{"formula": "4H-SiC", "sg": "P63mc", "case": "Co on C's site, 4H polytype, quasi-cubic (k) C site, charge +1, Co relaxed off the site, like an interstitial beside a vacancy, no free-carrier scattering, 1e20 defects/cm³, averaged over directions", "xc": "PBEsol (partly with r2SCAN force constants) + T-matrix and Boltzmann transport", "remark": "the same calculation in r2SCAN missed its lab check on dopants that give free carriers; the defect's scattering is probably a little low; from a small supercell, whose images affect the defect strongly; rough, as a distortion around the defect is nearly unstable", "lattice thermal conductivity at 300 K (free paths limited by boundaries to 20 nm) [W/(m K)]": 22.0, "lattice thermal conductivity at 300 K (free paths limited by boundaries to 100 nm) [W/(m K)]": 41.6, "lattice thermal conductivity at 300 K (free paths limited by boundaries to 1000 nm) [W/(m K)]": 64.2}